{"compound": "In₂Rh₂NbTaLi₂", "space_group": "P-4m2, tetragonal", "method": "HSEsol", "net magnetic moment μ [μ_B/atom]": 0.00}